DFT results

Within MACE-MPA-0 (machine-learned potential), the (11-20) face of ordered In0.5Ga0.5Bi (No. 156) (t_film = 6.9 Å) is found to have a surface energy γ of 0.21 J/m^2.